Computed values

Al on Ga's site with added F near the interface of amorphous SiO2 on amorphous InGaZnO4 (model 2), 2.3 Å deep in a-InGaZnO4, measured from interface 1 by HSE06 (remark: one site in one model; includes a wider rearrangement of the stack; its depth differs with its charge; not checked against measurements) => binding energy relative to interstitial F 7.0 Å into amorphous InGaZnO4, bound positive, Fermi level at the amorphous InGaZnO4 valence band edge 0.78 eV